Simulation summary

Task: estimate the r²SCAN+rVV10 result for HfSeS (F-43m, no. 216).
Answer: net magnetization 0.00 Bohr magnetons per atom